First-principles data

| Crystal | Space group | Theory | Polar well depth upper bound [meV/atom] | Non-polar reference's energy above the crystal [meV/atom] |
|---|---|---|---|---|
| SnSe (stannous selenide) | I4mm, tetragonal | r2SCAN+rVV10 | 0.4 | 0.4 |
| C5H6NO7V3 | P21 | r2SCAN+rVV10 | 44.0 | 44.0 |